Simulation summary

With DFT-PBE, we obtain for the (100) surface plane of orthorhombic copper germanium selenide in Imm2, no. 44 (10.1 Å film) a surface energy of 0.3 J/m².